1. Be₅Zr (space group P6/mmm, hexagonal): rMS-RPBEl density of states within about 0.2 eV of the Fermi level 0.281 states/eV per atom